HfZrO₄ (Pc, No. 7), Va_O-Si_Hf, polar orthorhombic phase, Hf and Zr in alternate (001) planes, charge +1, spin 1/2, on the O site with 2 Hf and 2 Zr at a mean 2.19 Å, about C1 symmetry, nucleus: Zr with 6 O at 2.06 to 2.27 Å, 3.4 Å from the atom with the most spin by r2SCAN on HSE06 geometries (remark: hardly checked against measurements for such a metal; this charge is never the stable one; the orbital term is left out, and may be large; the isotropic part lacks core polarization; in a test radical the isotropic part was over 25% off the all-electron value) -> axial ⁹¹Zr hyperfine coupling b (A∥ = a + 2b) -8.44 MHz
m-ZrO₂, Y_Zr-F_O, charge -1, spin 1/2, on the O site with 3 Zr at a mean 2.09 Å, about C1 symmetry, nucleus: Zr with 7 O at 2.06 to 2.25 Å, 3.4 Å from the atom with the most spin by r2SCAN on HSE06 geometries (remark: hardly checked against measurements for such a metal; the orbital term is left out, and may be large; the isotropic part lacks core polarization; in a test radical the isotropic part was over 25% off the all-electron value) -> axial ⁹¹Zr hyperfine coupling b (A∥ = a + 2b) 1.30 MHz